{"compound": "Al1 K4 Na1 S4", "space_group": "I222, No. 23", "method": "hybrid DFT (HSE06)", "V/N [A^3/atom]": 28}
{"compound": "ThBe2Ge2", "space_group": "P-3m1", "method": "DFT (r2SCAN)", "V/N [A^3/atom]": 19}
{"compound": "YBiO2Br2", "space_group": "P4mm", "method": "DFT (r2SCAN)", "V/N [A^3/atom]": 21}
{"compound": "Br4 Lu3 S2 Sc1", "space_group": "P3m1, No. 156", "method": "r²SCAN+rVV10", "V/N [A^3/atom]": 24}
{"compound": "Be4 C3 Mo1", "space_group": "R-3m, No. 166", "method": "DFT (r2SCAN)", "V/N [A^3/atom]": 8}
{"compound": "C4 Mo1 Ta3", "space_group": "Pm-3m, No. 221", "method": "DFT (r2SCAN)", "V/N [A^3/atom]": 11}
{"compound": "H3 La1 Ni1", "space_group": "Cmcm, No. 63", "method": "DFT (r2SCAN)", "V/N [A^3/atom]": 11}
{"compound": "Al1 Be4 Pt1", "space_group": "F-43m, No. 216", "method": "DFT (r2SCAN)", "V/N [A^3/atom]": 10}
{"compound": "Au1 Bi2 Ge1 Se5", "space_group": "P2/m, No. 10", "method": "r²SCAN+rVV10", "V/N [A^3/atom]": 27}
{"compound": "Cs1 O2 Tl1", "space_group": "R-3m, No. 166", "method": "DFT (r2SCAN)", "V/N [A^3/atom]": 31}
{"compound": "Ba2 O5 Te1", "space_group": "C2/c, No. 15", "method": "DFT (r2SCAN)", "V/N [A^3/atom]": 16}
{"compound": "Ir1 Ni3 Te6 Tl2", "space_group": "P-3m1, No. 164", "method": "r²SCAN+rVV10", "V/N [A^3/atom]": 24}